Simulation summary

At the PBEsol on HSE06 geometries level, silicon-site niobium (Nb_Si) in 4H-carborundum (4H polytype, charge -1, spin 1, on the quasi-cubic site of Si, about C3v symmetry, nucleus: C with 3 Si at 1.85 Å and 1 Nb at 2.23 Å, 2.23 Å from the atom with the most spin) shows an isotropic ¹³C hyperfine coupling a of -9.74 MHz, an axial ¹³C hyperfine coupling b (A∥ = a + 2b) of -0.09 MHz and a net spin on the atom (in its Voronoi cell) of 0.047 electrons.
According to HSE06 hybrid DFT, Al on C's site next to interstitial C in C (Fd-3m) (charge 0, spin 1/2, about C1 symmetry, nucleus: C with 3 C at 1.33 to 1.44 Å, part of the defect and with the most spin) has an isotropic ¹³C hyperfine coupling a of 90.2 MHz, an axial ¹³C hyperfine coupling b (A∥ = a + 2b) of 80.4 MHz, a net spin on the atom (in its Voronoi cell) of 0.667 electrons, a net s spin on the atom (in its PAW sphere) of 0.027 electrons and a net p spin on the atom (in its PAW sphere) of 0.433 electrons.